Simulation summary

Calculations on HfZrP₂S₂ (Imm2) (in the HfZrAs₂S₂ lattice) with PBEsol yield a lowest zone-centre optic mode frequency (negative when imaginary) of 100.2 1/cm.